Calculated properties

Crystal & Space group & Theory & Remark & Product ρλ of resistivity and mean free path (constant mean free path, along a) [×10⁻¹⁶ Ω m²] & Product ρλ of resistivity and mean free path (constant mean free path, along c) [×10⁻¹⁶ Ω m²] & Product ρλ of resistivity and mean free path (constant mean free path, averaged over directions) [×10⁻¹⁶ Ω m²] \\
\hline
Zr2Ni2Sn & P4/mbm & r2SCAN + SOC & not checked against measurements; the phonons aren't converged; the lattice has imaginary phonons at 295 K in one or more functionals & 36.6 & 8.02 & 16.7 \\